formula & space group & method & result \\
\hline
CoLaB5O10 & P21/c, no. 14 & r2SCAN+U & magnetic moment per atom 0.2 μB/atom \\
Zn3Mg4 & I4/mmm, no. 139 & r²SCAN & g(EF) 0.30 per eV per atom \\
ordered Rb0.5K0.5EuBi & P4mm, no. 99 & r2SCAN+rVV10 & mean atoms-in-molecules (AIM) basin volume for Rb 35.3 Å³; mean atoms-in-molecules (AIM) basin volume for K 28.6 Å³; mean atoms-in-molecules (AIM) basin volume for Eu 26.9 Å³; mean atoms-in-molecules (AIM) basin volume for Bi 71.9 Å³ \\
Mg2Na2F7 & Fd-3m, no. 227 & r²SCAN & ωp 0.64 eV; rms electron group velocity at EF 0.40 ×10⁵ m/s; ρ·λ 57.3 ×10⁻¹⁶ Ω m²; spin polarization P of the electric current -100 % \\
Al8Mn4Th & I4/mmm, no. 139 & r²SCAN & aluminum 3p occupation number per atom 2.2; normalized first moment of the occupied Al 3p projected density of states about EF -3.69 eV \\
Ag2CuSr8 & Cm, no. 8 & r²SCAN & E_f 0.0 eV/atom \\
ZnGa2SiAs4 & I-42m & GW (G0W0 from r2SCAN) & calculated Eg (direct) 1.80 eV; VBM quasiparticle weight Z 0.78; QP renormalization factor Z_CBM 0.79; calculated SOC-corrected band gap 1.72 eV; calculated spin-orbit-corrected direct band-gap energy 1.72 eV \\
Hf3InN2 & P63/mmc, no. 194 & r²SCAN & second-order elastic constant C11 359 GPa; second-order elastic constant C12 88.9 GPa; second-order elastic constant C13 118 GPa; second-order elastic constant C33 288 GPa; second-order elastic constant C44 115 GPa \\